DFT results

[r2SCAN meta-GGA] Al6 Ba4 O12 Te1 (I-43m): formation enthalpy = -3.29 eV/atom
[PET-MAD-S 1.6+D3(BJ) (machine-learned potential)] SrPbF6 (R-3), on the lattice of BaPbF6: C11 = 27.01 GPa, C12 = 29.19 GPa, C13 = 4.19 GPa, C33 = 72.19 GPa, C44 = 5.16 GPa
[WC] Hg2 Pb1 Te4 Zn1 (R3m): volume per atom = 34.8 A^3/atom
[r2SCAN meta-GGA] TaNbCo4 (P-3m1), P-3m1 order with 38% unlike pairs: magnetic moment = 1.16 μ_B/atom